zinc-blende InAs (F-43m): calculated and measured properties

### Poisson's ratio
| source | value | notes |
|---|---|---|
| expt. | 0.3 | - |
| expt. | 0.28 | polycrystal |
| r2SCAN | 0.285 | calculated |
| PBEsol | 0.296 | calculated |
| PET-OMat-S (machine-learned potential) | 0.274 | calculated |
| rVV10 | 0.29 | calculated |
| SCAN | 0.287 | calculated |
| BEEF-vdW | 0.272 | calculated |
| LDA | 0.297 | calculated |
| revPBE+D3 | 0.302 | calculated |
| PBE | 0.278 | calculated |
| HSE06 | 0.279 | calculated |
| PBE0 | 0.28 | calculated |
| vdW-DF2 | 0.262 | calculated |
| HSE06+D3 | 0.294 | calculated |
| rev-vdW-DF2 | 0.289 | calculated |

### Longitudinal speed of sound
| source | value | notes |
|---|---|---|
| expt. | 4.28 km/s | - |
| PET-OMAD-S (machine-learned potential) | 4.003 km/s | calculated |
| rVV10 | 3.87 km/s | calculated |
| r2SCAN+D3 | 4.19 km/s | calculated |
| LDA | 4.12 km/s | calculated |
| PET-OMat-S (machine-learned potential) | 3.974 km/s | calculated |
| r2SCAN+D4 | 4.19 km/s | calculated |
| r2SCAN | 4.16 km/s | calculated |
| SCAN | 4.082 km/s | calculated |
| vdW-DF-cx | 3.99 km/s | calculated |
| vdW-DF2 | 3.65 km/s | calculated |
| PBE | 3.929 km/s | calculated |
| RPBE | 3.85 km/s | calculated |
| PBEsol | 4.037 km/s | calculated |
| optB86b-vdW | 3.96 km/s | calculated |

### Transverse speed of sound
| source | value | notes |
|---|---|---|
| expt. | 2.35 km/s | - |
| PET-OMAD-S (machine-learned potential) | 2.173 km/s | calculated |
| BLYP | 2.18 km/s | calculated |
| BEEF-vdW | 2.16 km/s | calculated |
| rev-vdW-DF2 | 2.14 km/s | calculated |
| revPBE+D3 | 2.12 km/s | calculated |
| LDA | 2.21 km/s | calculated |
| GFN1-xTB (tight binding) | 1.548 km/s | calculated |
| vdW-DF3-opt2 | 2.14 km/s | calculated |
| PBEsol | 2.173 km/s | calculated |
| PBE | 2.179 km/s | calculated |
| r2SCAN+D4 | 2.28 km/s | calculated |
| r2SCAN+D3 | 2.28 km/s | calculated |
| r2SCAN | 2.27 km/s | calculated |
| rVV10 | 2.11 km/s | calculated |